When F on O's site in amorphous InGaZnO4 of low density (4.75 g/cm³) is calculated with DD-PBE0 (remark: a learned potential made the glass; not checked against measurements), the site-to-site spread (1σ) in the reaction energy of filling V_O from ½F$_2$ (empty q = 0, filled q = +1, E$_F$ at the CBM) is 0.42 eV. We ran r2SCAN on the F_O defect in a-In-Zn-O (In/Zn = 1/2) (remark: a learned potential made the glass; not checked against measurements) and found that its site-to-site spread (1σ) in the reaction energy of filling V_O from ½F$_2$ (empty q = +2, filled q = +1, E$_F$ at the CBM) is 0.61 eV. We ran DD-PBE0 on the Cl_O defect in a-In-Zn-O (In/Zn = 2/1) (remark: a learned potential made the glass; not checked against measurements) and found that its site-to-site spread (1σ) in the reaction energy of filling V_O from ½Cl$_2$ (empty q = +2, filled q = +1, E$_F$ at the CBM) is 0.94 eV. We ran DD-PBE0 on the N_O defect in a-In-Zn-O (In/Zn = 1/3) (remark: a learned potential made the glass; not checked against measurements, and a related check on crystals missed; the sites that gave a value needn't be typical) and found that its site-to-site spread (1σ) in the reaction energy of filling V_O from ½N$_2$ (empty q = 0, filled q = -1, E$_F$ at the CBM) is 0.58 eV and its site-to-site spread (1σ) in the reaction energy of filling V_O from ½N$_2$ (empty q = +2, filled q = -1, E$_F$ at the CBM) is 0.77 eV. When F on O's site in amorphous In-Ga-Zn oxide (In:Ga:Zn = 4:2:3) is calculated with r2SCAN (remark: a learned potential made the glass; not checked against measurements), the site-to-site spread (1σ) in the reaction energy of filling V_O from ½F$_2$ (empty q = 0, filled q = +1, E$_F$ at the CBM) is 0.27 eV. When N on O's site in amorphous In-Ga-Zn oxide (In:Ga:Zn = 3:2:1) is calculated with r2SCAN (remark: a learned potential made the glass; not checked against measurements, and a related check on crystals missed), the site-to-site spread (1σ) in the reaction energy of filling V_O from ½N$_2$ (empty q = 0, filled q = -1, E$_F$ at the CBM) is 0.49 eV and the site-to-site spread (1σ) in the reaction energy of filling V_O from ½N$_2$ (empty q = +2, filled q = -1, E$_F$ at the CBM) is 0.67 eV. When F_O in amorphous In-Ga-Zn-O (In:Ga:Zn = 2:1:2) is calculated with HSE06 (remark: a learned potential made the glass; not checked against measurements; the sites that gave a value needn't be typical), the site-to-site spread (1σ) in the reaction energy of filling V_O from ½F$_2$ (empty q = 0, filled q = +1, E$_F$ at the CBM) is 0.40 eV. When F on O's site in amorphous In-Ga-Zn oxide (In:Ga:Zn = 4:1:1) is calculated with HSE06 (relaxed in HSE06) (remark: a learned potential made the glass; not checked against measurements; the sites that gave a value needn't be typical), the site-to-site spread (1σ) in the reaction energy of filling V_O from ½F$_2$ (empty q = 0, filled q = +1, E$_F$ at the CBM) is 0.15 eV and the site-to-site spread (1σ) in the reaction energy of filling V_O from ½F$_2$ (empty q = +2, filled q = +1, E$_F$ at the CBM) is 0.31 eV. We ran HISS on N on O's site in amorphous In-Ga-Zn oxide (In:Ga:Zn = 3:1:1) (remark: a learned potential made the glass; not checked against measurements, and a related check on crystals missed) and found that its site-to-site spread (1σ) in the reaction energy of filling V_O from ½N$_2$ (empty q = 0, filled q = -1, E$_F$ at the CBM) is 0.68 eV. When the Cl_O defect in a-In-Ga-O (In/Ga = 1/1) is calculated with HSE06 (remark: a learned potential made the glass; not checked against measurements; the sites that gave a value needn't be typical), the site-to-site spread (1σ) in the reaction energy of filling V_O from ½Cl$_2$ (empty q = 0, filled q = +1, E$_F$ at the CBM) is 0.54 eV. We ran HISS on Cl on O's site in amorphous In-Ga-Zn oxide (In:Ga:Zn = 1:1:2) (remark: a learned potential made the glass; not checked against measurements; the sites that gave a value needn't be typical) and found that its site-to-site spread (1σ) in the reaction energy of filling V_O from ½Cl$_2$ (empty q = 0, filled q = +1, E$_F$ at the CBM) is 0.31 eV. When the F_O defect in a-In-Ga-O (In/Ga = 2/1) is calculated with HSE06 (remark: a learned potential made the glass; not checked against measurements; the sites that gave a value needn't be typical), the site-to-site spread (1σ) in the reaction energy of filling V_O from ½F$_2$ (empty q = 0, filled q = +1, E$_F$ at the CBM) is 0.24 eV and the site-to-site spread (1σ) in the reaction energy of filling V_O from ½F$_2$ (empty q = +2, filled q = +1, E$_F$ at the CBM) is 0.41 eV.